Relaxed structures from a DFT study of a Si vacancy near the interface of SiO2 on 4H-SiC(1-100)

They can include metastable forms and reference structures, such as a clean host or a free molecule. Learned potentials proposed many of the starting structures, and made any amorphous part.

A periodic cell (C80H4O69Si111, charge +1, net moment 1 μB), relaxed in r2SCAN:
264
Lattice="12.3112 0 0 0 10.0772 0 -0.1149 0.7693 25.09" pbc="T T T"
Si 7.639 5.165 0.184
Si 4.545 5.271 0.172
C 7.779 7.071 0.213
C 1.507 7.177 0.242
C 4.625 7.186 0.159
H 3.051 10.025 0.184
Si 10.765 5.14 0.348
Si 1.495 5.287 0.314
C 10.759 7.032 0.373
Si 6.117 2.688 1.144
Si 3.044 2.778 1.122
C 9.17 4.539 1.134
C 6.093 4.572 1.059
Si 3.075 7.756 1.128
Si 6.183 7.768 1.059
Si 0.001 2.648 1.167
Si 9.204 2.695 1.236
C 0.004 4.533 1.181
C 3.051 4.671 1.189
Si 9.234 7.755 1.204
Si 12.299 7.755 1.183
C 3.063 9.625 1.208
C 12.254 9.634 1.205
C 6.193 9.651 1.174
C 9.218 9.651 1.196
Si 1.517 0.19 2.046
Si 4.616 0.199 2.022
C 1.546 2.082 2.042
C 4.569 2.096 2.011
Si 7.692 0.187 2.103
Si 10.747 0.184 2.111
C 7.654 2.083 2.081
C 10.762 2.078 2.089
Si 3.062 5.243 2.948
Si 6.13 5.212 2.878
Si 9.198 5.209 2.919
C -0.008 7.097 2.95
C 3.073 7.132 2.924
C 6.173 7.112 2.863
Si -0.014 5.196 2.95
C 9.231 7.105 2.959
Si 1.53 2.701 3.821
Si 4.589 2.702 3.8
Si 7.671 2.703 3.837
Si 10.757 2.701 3.846
C 1.526 4.589 3.849
C 4.601 4.592 3.812
C 7.663 4.591 3.813
C 10.745 4.587 3.829
Si 1.532 7.737 3.823
Si 4.627 7.743 3.78
Si 7.69 7.732 3.821
Si 10.769 7.726 3.845
C 1.52 9.627 3.837
C 4.623 9.632 3.81
C 7.704 9.621 3.869
C 10.765 9.617 3.884
Si -0.001 0.184 4.742
Si 3.074 0.176 4.685
Si 6.154 0.181 4.71
C -0.012 2.077 4.731
C 3.059 2.068 4.71
C 6.13 2.074 4.699
C 9.218 2.08 4.737
Si 9.237 0.183 4.768
Si 1.515 5.213 5.618
Si 4.604 5.211 5.584
Si 7.676 5.225 5.593
Si 10.747 5.22 5.605
C 1.527 7.11 5.614
C 4.623 7.108 5.573
C 7.696 7.118 5.605
C 10.766 7.112 5.625
Si 3.059 2.685 6.478
Si 6.14 2.698 6.461
Si 9.217 2.709 6.506
Si 12.278 2.697 6.5
C -0.03 4.591 6.516
C 3.056 4.574 6.503
C 6.132 4.584 6.472
C 9.216 4.601 6.503
Si -0.014 7.73 6.507
Si 3.086 7.712 6.464
Si 6.158 7.736 6.475
Si 9.234 7.749 6.513
C 3.092 9.602 6.473
C 6.167 9.623 6.483
C 0.005 9.615 6.559
C 9.265 9.637 6.561
C 4.6 2.061 7.329
Si 1.577 10.236 7.336
Si 4.631 10.246 7.339
C 1.503 2.034 7.383
C 7.673 2.08 7.368
C 10.758 2.099 7.422
Si 7.697 10.264 7.389
Si 10.803 10.291 7.482
Si 6.125 5.213 8.237
C 6.163 7.105 8.248
Si 3.043 5.169 8.29
Si 9.217 5.241 8.283
Si 12.258 5.212 8.3
C -0.019 7.148 8.306
C 3.087 7.087 8.258
C 9.245 7.153 8.3
Si 4.58 2.682 9.077
Si 7.65 2.714 9.133
C 7.654 4.602 9.11
Si 1.565 7.68 9.124
Si 4.646 7.707 9.14
C 4.611 9.591 9.098
Si 1.423 2.601 9.164
Si 10.721 2.7 9.216
C 1.456 4.527 9.171
C 4.598 4.573 9.174
C 10.729 4.602 9.235
Si 7.686 7.751 9.169
Si 10.76 7.808 9.237
C 7.687 9.634 9.159
C 10.871 9.741 9.333
C 3.017 1.995 9.903
Si 3.075 10.185 9.944
C 6.091 2.065 9.964
C 9.163 2.092 10.048
Si 6.13 10.262 10.004
Si 9.204 10.294 10.09
C 12.196 1.911 10.174
C 11.898 0.354 10.322
Si 1.452 5.224 10.917
Si 7.628 5.241 10.859
C 4.65 7.108 10.925
C 1.5 7.155 10.9
Si 4.632 5.212 10.985
Si 10.696 5.267 11.036
C 7.663 7.138 10.951
C 10.685 7.159 11.009
Si 3.001 2.691 11.607
Si 6.042 2.68 11.717
C 3.007 4.588 11.732
C 3.005 9.562 11.716
C 12.192 9.735 11.708
Si 9.177 2.7 11.82
C 9.098 4.573 11.793
Si 3.091 7.692 11.758
Si 6.152 7.799 11.845
Si 12.245 7.826 11.756
C 6.097 9.674 11.767
C 6.184 4.551 11.863
C 12.242 4.663 11.935
Si 9.146 7.828 11.901
C 9.17 9.704 11.862
Si 12.249 2.748 11.967
C 4.48 2.089 12.575
C 7.569 2.121 12.646
Si 1.492 10.246 12.597
Si 4.533 10.281 12.609
C 1.58 2.061 12.651
Si 7.602 10.334 12.697
C 10.687 2.107 12.763
Si 10.704 10.315 12.797
O 8.671 4.951 13.163
O 3.257 6.928 13.209
O -0.039 7.172 13.265
Si 2.968 5.336 13.447
Si 7.127 4.455 13.54
O 6.354 7.495 13.47
O 8.944 7.568 13.528
Si 0.065 5.569 13.614
H 10.605 2.488 13.791
O 7.266 2.84 13.896
O 2.103 2.5 13.953
H 4.483 9.785 14
Si 3.746 2.77 14.123
O 1.611 9.648 14.102
O 1.541 5.265 14.187
O 7.558 9.722 14.206
O 3.985 4.4 14.304
O 10.813 9.799 14.342
Si 7.622 8.091 14.36
O 11.361 5.184 14.803
O 6.624 5.135 14.874
O 4.215 2.088 15.477
Si 1.722 9.004 15.594
O 2.76 7.751 15.698
O 7.623 7.817 15.949
Si 11.163 9.421 15.89
O 0.21 8.529 15.954
O 11.014 3.139 16.42
Si 11.318 4.73 16.364
Si 6.085 5.181 16.398
O 5.043 6.423 16.428
O 9.928 8.695 16.6
O 2.27 10.142 16.625
O 11.492 0.654 16.753
Si 3.951 7.539 16.801
Si 4.179 2.855 16.911
O 5.467 3.8 16.969
O 2.932 3.877 17.047
O 4.585 9.042 17.049
O 0.437 4.966 17.126
O 10.1 5.482 17.091
O 7.395 5.301 17.285
Si 8.484 8.368 17.255
Si 11.678 2.067 17.442
O 0.918 2.451 17.69
Si 3.539 10.167 17.658
Si 1.521 3.953 17.817
O 4.127 1.583 17.914
Si 8.779 5.555 18.028
O 7.754 9.658 17.963
O 3.23 7.109 18.191
O 8.661 7.165 18.361
O 11.013 2.16 18.904
O 3.101 9.599 19.114
O 8.879 4.381 19.157
O 1.819 4.352 19.353
Si 3.306 8.036 19.524
Si 8.008 10.22 19.502
O 9.581 9.797 19.614
O 7.882 1.8 19.786
O 4.795 7.835 20.119
Si 8.554 3.26 20.32
O 11.684 8.164 20.353
Si 11.278 2.175 20.507
O 2.078 7.62 20.462
O 7.009 9.328 20.475
Si 10.667 9.388 20.738
Si 1.212 4.347 20.853
O 11.536 0.656 21.022
O 0.206 3.089 20.981
Si 6.095 8.079 21.048
O 9.908 2.804 21.091
O 0.393 5.741 21.054
Si 0.606 7.35 21.066
O 6.911 6.678 21.218
O 7.778 4.188 21.442
O 2.438 4.146 21.934
O 9.678 9.005 21.953
Si 7.788 5.663 22.15
O 9.226 6.448 22.338
O 5.489 8.333 22.521
O 0.624 7.895 22.578
Si 9.375 7.907 23.065
O 2.946 8.963 23.123
Si 2.749 4.501 23.482
Si 1.415 8.786 23.644
Si 4.486 8.923 23.614
O 7.31 5.484 23.709
O 0.784 10.302 23.696
O 4.101 5.411 23.755
O 4.983 10.486 23.754
O 7.666 0.896 23.873
O 10.511 0.865 23.901
O 1.466 5.414 23.908
O 8.004 8.255 23.915
H 10.704 5.489 24.029
O 10.656 8.124 24.047
Si 11.999 1.035 24.572
Si 6.19 1.112 24.563
Si 9.09 1.203 24.61
O 2.867 3.256 24.567
O -0.078 2.654 24.78
O 5.977 2.721 24.758
O 9.101 2.825 24.827

A periodic cell (C80H4O69Si111, charge -1, net moment 1 μB), relaxed in r2SCAN:
264
Lattice="12.3112 0 0 0 10.0772 0 -0.1149 0.7693 25.09" pbc="T T T"
Si 7.649 5.181 0.197
Si 4.553 5.288 0.18
C 7.789 7.085 0.219
C 1.515 7.196 0.247
C 4.635 7.204 0.163
H 3.055 10.042 0.181
Si 1.502 5.306 0.324
Si 10.773 5.158 0.36
C 10.768 7.05 0.379
Si 6.127 2.702 1.145
Si 3.052 2.794 1.127
C 6.102 4.587 1.057
C 9.178 4.556 1.139
Si 3.083 7.776 1.143
Si 6.194 7.784 1.07
Si 0.009 2.665 1.173
Si 9.213 2.711 1.242
C 0.012 4.551 1.183
C 3.059 4.689 1.188
Si -0.005 7.775 1.198
Si 9.246 7.773 1.217
C 3.071 9.644 1.205
C 6.207 9.667 1.168
C 9.231 9.668 1.199
C 12.262 9.653 1.207
Si 4.627 0.214 2.024
C 1.553 2.101 2.036
C 4.58 2.113 2.001
Si 1.525 0.208 2.058
Si 7.703 0.202 2.111
Si 10.76 0.202 2.129
C 7.663 2.099 2.079
C 10.77 2.098 2.088
Si 6.138 5.229 2.887
Si 9.209 5.229 2.934
C 6.185 7.128 2.863
C 3.082 7.151 2.926
Si -0.005 5.217 2.964
Si 3.07 5.263 2.958
C 0.002 7.118 2.954
C 9.245 7.125 2.966
Si 1.538 2.72 3.828
Si 4.597 2.718 3.801
Si 7.678 2.718 3.845
C 1.534 4.611 3.848
C 4.611 4.61 3.807
C 7.672 4.607 3.813
C 10.752 4.611 3.834
Si 7.701 7.749 3.833
Si 1.54 7.763 3.843
Si 4.636 7.764 3.792
C 1.527 9.65 3.832
C 4.638 9.65 3.791
Si 10.767 2.721 3.854
Si 10.786 7.753 3.869
C 7.717 9.637 3.867
C 10.783 9.641 3.893
Si 3.087 0.187 4.689
Si 6.16 0.193 4.713
C -0.007 2.104 4.721
C 3.072 2.084 4.689
C 6.137 2.087 4.692
C 9.226 2.096 4.735
Si 0.022 0.207 4.785
Si 9.251 0.198 4.78
Si 1.523 5.242 5.63
Si 4.609 5.236 5.592
Si 7.682 5.238 5.605
Si 10.759 5.258 5.622
C 1.537 7.135 5.618
C 4.632 7.129 5.571
C 7.708 7.131 5.607
C 10.789 7.149 5.644
C 3.105 9.622 6.431
Si 3.058 2.72 6.458
Si 6.133 2.703 6.468
Si 9.227 2.722 6.514
Si -0.019 2.751 6.49
C 3.071 4.597 6.484
C 6.136 4.591 6.467
C 9.224 4.616 6.502
C 12.28 4.639 6.517
Si 3.087 7.738 6.491
Si 6.164 7.747 6.483
Si 9.249 7.767 6.525
C 6.176 9.634 6.474
Si 0.024 7.779 6.563
C 0.053 9.663 6.587
C 9.277 9.655 6.566
C 1.508 2.147 7.315
C 4.593 2.064 7.316
Si 4.613 10.242 7.331
Si 1.658 0.278 7.442
C 7.675 2.086 7.361
C 10.771 2.118 7.413
Si 7.698 10.269 7.389
Si 10.836 0.229 7.485
Si 6.116 5.208 8.242
C 6.169 7.098 8.245
Si 3.045 5.174 8.289
Si 9.223 5.245 8.291
Si -0.031 5.254 8.32
C 3.097 7.048 8.252
C 9.256 7.157 8.304
C 0.032 7.181 8.355
Si 1.445 2.604 9.134
Si 4.539 2.649 9.084
Si 7.637 2.704 9.132
C 7.654 4.595 9.106
Si 4.625 7.699 9.124
C 4.556 9.567 9.066
Si 10.729 2.7 9.212
C 1.457 4.528 9.178
C 4.596 4.551 9.168
C 10.735 4.603 9.236
Si 7.683 7.747 9.164
Si 10.788 7.807 9.24
C 7.663 9.63 9.154
Si 1.658 7.778 9.271
C 10.863 9.741 9.335
Si 2.794 9.994 9.717
C 2.995 1.958 9.889
C 6.078 2.047 9.952
C 9.158 2.085 10.037
Si 6.064 10.24 9.98
Si 9.188 10.286 10.079
C 12.194 1.895 10.161
C 11.893 0.341 10.32
Si 1.454 5.188 10.94
Si 7.621 5.227 10.853
C 4.635 7.088 10.919
C 7.657 7.123 10.948
Si 4.613 5.192 10.973
Si 10.696 5.251 11.036
C 1.496 7.047 10.994
C 10.683 7.143 11.014
Si 2.994 2.643 11.568
Si 6.024 2.655 11.701
C 3.011 4.542 11.741
C 2.978 9.537 11.702
C 6.076 9.652 11.748
C 12.185 9.707 11.709
Si 9.169 2.683 11.809
C 9.091 4.557 11.789
Si 3.076 7.675 11.783
Si 6.132 7.782 11.825
Si 12.255 7.784 11.769
C 6.175 4.531 11.855
C 12.227 4.619 11.942
Si 9.142 7.811 11.889
C 9.155 9.687 11.854
Si 12.246 2.717 11.953
C 1.573 2.033 12.639
C 4.473 2.058 12.562
C 7.556 2.104 12.633
Si 1.501 10.217 12.576
Si 4.485 10.247 12.562
Si 7.575 10.316 12.671
C 10.677 2.079 12.751
Si 10.697 10.291 12.78
O 8.661 4.934 13.163
O 3.313 6.892 13.236
O 12.216 7.146 13.295
Si 2.975 5.308 13.434
Si 7.114 4.433 13.515
O 6.347 7.477 13.46
O 8.939 7.559 13.526
Si 0.062 5.539 13.599
H 10.6 2.462 13.777
O 2.091 2.468 13.95
O 7.26 2.822 13.889
H 4.486 9.778 13.97
Si 3.732 2.737 14.093
O 1.564 9.647 14.113
O 1.541 5.258 14.181
O 7.543 9.712 14.193
O 3.973 4.364 14.32
Si 7.609 8.083 14.335
O 10.796 9.795 14.347
O 11.367 5.148 14.808
O 6.623 5.116 14.863
O 4.189 2.062 15.467
Si 1.702 8.999 15.583
O 2.737 7.742 15.708
O 7.609 7.816 15.937
Si 11.151 9.412 15.881
O 0.196 8.522 15.98
O 10.997 3.126 16.441
Si 11.309 4.715 16.36
Si 6.071 5.164 16.371
O 5.031 6.41 16.422
O 9.919 8.685 16.606
O 2.256 10.129 16.631
O 11.469 0.638 16.773
Si 3.941 7.529 16.785
Si 4.164 2.841 16.883
O 5.453 3.787 16.956
O 4.58 9.03 17.042
O 2.922 3.865 17.058
O 0.419 4.95 17.148
O 10.087 5.471 17.087
Si 8.468 8.36 17.235
O 7.373 5.286 17.28
Si 11.669 2.052 17.448
Si 3.534 10.16 17.642
O 0.909 2.435 17.703
Si 1.511 3.939 17.822
O 4.122 1.575 17.904
Si 8.76 5.549 18.01
O 7.752 9.654 17.965
O 3.237 7.101 18.191
O 8.639 7.157 18.349
O 11.011 2.162 18.917
O 3.111 9.598 19.109
O 8.866 4.379 19.151
O 1.81 4.343 19.36
Si 3.314 8.035 19.515
Si 8.011 10.217 19.498
O 9.584 9.802 19.618
O 7.883 1.8 19.788
O 4.802 7.833 20.116
Si 8.55 3.266 20.32
O 11.694 8.177 20.358
Si 11.275 2.184 20.517
O 2.087 7.623 20.459
O 7.012 9.33 20.477
Si 10.67 9.396 20.743
Si 1.212 4.356 20.862
O 11.536 0.665 21.03
O 0.199 3.102 20.998
O 9.903 2.814 21.095
O 0.397 5.755 21.056
Si 0.618 7.364 21.073
Si 6.095 8.082 21.053
O 6.913 6.683 21.224
O 7.779 4.198 21.443
O 2.44 4.163 21.94
O 9.681 9.009 21.953
Si 7.795 5.673 22.158
O 9.234 6.46 22.329
O 5.483 8.341 22.519
O 0.641 7.916 22.578
Si 9.382 7.916 23.073
O 2.955 8.987 23.127
Si 2.754 4.524 23.491
Si 4.494 8.939 23.626
O 7.325 5.497 23.714
Si 1.425 8.806 23.658
O 0.787 10.319 23.694
O 5.005 10.499 23.744
O 4.108 5.434 23.753
O 7.683 0.91 23.869
O 10.521 0.882 23.899
O 1.471 5.44 23.908
O 8.009 8.259 23.912
H 10.708 5.514 24.038
O 10.664 8.137 24.047
Si 6.208 1.125 24.567
Si 12.006 1.052 24.582
Si 9.102 1.219 24.621
O 2.874 3.276 24.564
O -0.074 2.672 24.777
O 5.994 2.736 24.751
O 9.109 2.842 24.827

A periodic cell (C80H4O69Si111), relaxed in r2SCAN:
264
Lattice="12.3112 0 0 0 10.0772 0 -0.1149 0.7693 25.09" pbc="T T T"
Si 7.648 5.173 0.192
Si 4.554 5.28 0.179
C 7.789 7.078 0.22
C 1.517 7.186 0.248
C 4.635 7.195 0.164
H 3.057 10.034 0.188
Si 1.504 5.296 0.322
Si 10.775 5.148 0.356
C 10.769 7.04 0.377
Si 6.128 2.695 1.148
Si 3.054 2.786 1.128
C 9.179 4.546 1.138
C 6.102 4.58 1.061
Si 3.084 7.766 1.139
Si 6.193 7.776 1.068
Si 0.011 2.656 1.175
Si 9.216 2.702 1.242
C 0.013 4.541 1.185
C 3.06 4.679 1.192
Si -0.003 7.764 1.193
Si 9.246 7.763 1.213
C 3.073 9.634 1.212
C 12.265 9.643 1.212
C 6.206 9.659 1.175
C 9.234 9.659 1.205
Si 4.628 0.207 2.027
C 1.556 2.091 2.044
C 4.58 2.105 2.009
Si 1.528 0.199 2.06
Si 7.706 0.194 2.11
Si 10.764 0.192 2.131
C 7.665 2.09 2.082
C 10.773 2.086 2.094
Si 6.138 5.22 2.886
Si 9.209 5.217 2.927
C 3.081 7.142 2.929
C 6.181 7.12 2.868
Si -0.005 5.205 2.959
Si 3.07 5.253 2.956
C 0.001 7.106 2.955
C 9.242 7.114 2.964
Si 1.54 2.71 3.829
Si 4.599 2.712 3.803
Si 7.683 2.71 3.842
C 4.61 4.602 3.813
C 7.672 4.598 3.814
C 10.753 4.596 3.833
Si 1.539 7.75 3.837
Si 7.7 7.74 3.828
Si 4.633 7.755 3.791
C 1.533 9.638 3.842
C 4.637 9.644 3.804
Si 10.77 2.706 3.855
C 1.534 4.599 3.852
Si 10.781 7.738 3.86
C 7.72 9.628 3.869
C 10.789 9.627 3.903
Si 3.089 0.185 4.695
Si 6.167 0.189 4.71
C -0.001 2.084 4.732
C 3.072 2.081 4.705
C 6.141 2.083 4.696
C 9.229 2.085 4.739
Si 0.029 0.19 4.788
Si 9.254 0.187 4.779
Si 1.518 5.228 5.626
Si 4.609 5.228 5.591
Si 7.682 5.231 5.599
Si 10.756 5.234 5.614
C 1.53 7.122 5.621
C 4.625 7.121 5.579
C 7.702 7.123 5.606
C 10.776 7.127 5.634
Si -0.018 2.708 6.502
Si 3.063 2.71 6.475
Si 6.146 2.705 6.463
Si 9.231 2.71 6.513
C -0.03 4.601 6.514
C 3.064 4.598 6.502
C 6.137 4.592 6.47
C 9.223 4.603 6.503
Si 3.082 7.737 6.48
Si 6.162 7.746 6.478
Si -0.003 7.751 6.534
Si 9.239 7.753 6.52
C 3.115 9.617 6.454
C 6.187 9.632 6.473
C 0.064 9.635 6.611
C 9.281 9.64 6.567
C 4.608 2.074 7.322
Si 4.645 10.253 7.327
C 1.518 2.085 7.358
C 7.681 2.083 7.365
C 10.77 2.095 7.42
Si 7.709 10.266 7.391
Si 1.677 10.28 7.463
Si 10.83 10.28 7.496
Si 6.12 5.224 8.237
C 6.148 7.112 8.245
Si 3.03 5.194 8.296
Si 9.214 5.233 8.287
Si 12.243 5.21 8.304
C 3.053 7.113 8.274
C 9.225 7.143 8.3
C 12.258 7.12 8.312
Si 1.437 2.613 9.146
Si 4.58 2.702 9.072
Si 7.651 2.711 9.132
C 7.648 4.599 9.108
Si 4.623 7.727 9.134
C 4.613 9.603 9.077
Si 10.732 2.674 9.22
C 1.444 4.537 9.172
C 4.596 4.591 9.167
C 10.723 4.58 9.239
Si 1.49 7.682 9.172
Si 7.67 7.752 9.167
Si 10.737 7.794 9.234
C 7.678 9.634 9.157
C 10.85 9.718 9.342
Si 2.989 10.224 9.777
C 3.03 2.042 9.892
C 6.09 2.07 9.956
C 9.163 2.079 10.045
Si 6.113 10.262 9.987
Si 9.197 10.281 10.09
C 12.218 1.86 10.154
C 11.916 10.353 10.307
Si 1.436 5.213 10.924
Si 7.618 5.237 10.855
C 1.467 7.116 10.933
C 4.633 7.112 10.918
Si 4.619 5.218 10.978
Si 10.687 5.25 11.033
C 7.645 7.133 10.95
C 10.666 7.142 11.011
Si 2.997 2.695 11.589
C 2.967 9.572 11.617
Si 6.032 2.676 11.707
C 3 4.589 11.732
Si 3.064 7.701 11.735
C 12.162 9.706 11.722
Si 9.17 2.689 11.814
C 9.086 4.562 11.789
Si 6.131 7.801 11.835
Si 12.223 7.802 11.777
C 6.08 9.673 11.752
Si 12.244 2.715 11.942
C 6.173 4.549 11.86
C 12.229 4.631 11.931
Si 9.13 7.818 11.897
C 9.151 9.693 11.864
Si 4.484 10.275 12.539
C 1.575 2.045 12.63
C 4.471 2.085 12.562
C 7.557 2.116 12.64
Si 1.484 10.225 12.552
Si 7.578 10.329 12.687
C 10.68 2.09 12.751
Si 10.69 10.3 12.794
O 8.662 4.945 13.161
O 3.246 6.941 13.198
O 12.217 7.14 13.285
Si 2.959 5.346 13.433
Si 7.117 4.449 13.527
O 6.335 7.495 13.466
O 8.926 7.563 13.53
Si 0.051 5.536 13.605
H 10.614 2.48 13.776
O 2.091 2.481 13.94
O 7.258 2.836 13.892
H 4.407 9.758 13.924
Si 3.73 2.766 14.101
O 1.621 9.622 14.064
O 1.534 5.265 14.181
O 7.534 9.721 14.203
O 3.967 4.397 14.299
Si 7.603 8.092 14.35
O 10.787 9.816 14.36
O 11.358 5.134 14.803
O 6.622 5.13 14.869
O 4.199 2.088 15.463
Si 1.722 8.998 15.559
O 2.752 7.739 15.697
O 7.612 7.82 15.946
O 0.211 8.533 15.939
Si 11.157 9.416 15.889
O 11.002 3.114 16.44
Si 11.309 4.705 16.364
Si 6.079 5.172 16.386
O 5.037 6.415 16.426
O 9.931 8.674 16.606
O 2.271 10.138 16.593
O 11.483 0.628 16.792
Si 3.946 7.53 16.791
Si 4.168 2.85 16.893
O 5.459 3.793 16.962
O 4.581 9.033 17.039
O 2.924 3.873 17.054
O 0.422 4.947 17.138
O 10.091 5.465 17.086
Si 8.48 8.36 17.247
O 7.383 5.29 17.286
Si 11.676 2.049 17.458
Si 3.532 10.162 17.632
O 0.918 2.434 17.7
Si 1.514 3.94 17.822
O 4.121 1.576 17.897
Si 8.77 5.547 18.02
O 7.761 9.654 17.966
O 3.234 7.102 18.19
O 8.652 7.156 18.356
O 11.019 2.165 18.924
O 3.09 9.599 19.091
O 8.875 4.377 19.157
O 1.81 4.343 19.359
Si 3.307 8.041 19.514
Si 8.015 10.218 19.502
O 9.588 9.802 19.62
O 7.886 1.799 19.789
O 4.797 7.851 20.112
Si 8.553 3.263 20.325
O 11.692 8.173 20.361
Si 11.278 2.181 20.526
O 2.085 7.627 20.461
O 7.015 9.329 20.477
Si 10.672 9.394 20.747
Si 1.214 4.352 20.863
O 11.538 0.662 21.038
O 0.203 3.098 21.005
Si 6.094 8.083 21.049
O 9.905 2.81 21.102
O 0.401 5.751 21.058
Si 0.616 7.36 21.073
O 6.908 6.68 21.219
O 7.776 4.194 21.444
O 2.445 4.156 21.939
O 9.68 9.008 21.956
Si 7.789 5.669 22.154
O 9.228 6.456 22.333
O 5.487 8.337 22.52
O 0.638 7.907 22.582
Si 9.379 7.911 23.071
O 2.956 8.977 23.129
Si 2.757 4.513 23.489
Si 4.495 8.931 23.623
O 7.318 5.492 23.713
Si 1.426 8.797 23.656
O 0.792 10.311 23.701
O 4.11 5.423 23.757
O 5.002 10.492 23.752
O 7.683 0.902 23.878
O 10.524 0.872 23.906
O 1.474 5.426 23.911
O 8.007 8.257 23.917
H 10.711 5.501 24.035
O 10.661 8.128 24.048
Si 12.01 1.043 24.583
Si 6.207 1.117 24.57
Si 9.105 1.21 24.622
O 2.876 3.266 24.569
O -0.069 2.663 24.784
O 5.992 2.728 24.758
O 9.115 2.833 24.831
